## Y2WO6 (yttrium oxytungstate) (Ccce, #68)
HSE06 results
calculated Eg: 4.27 eV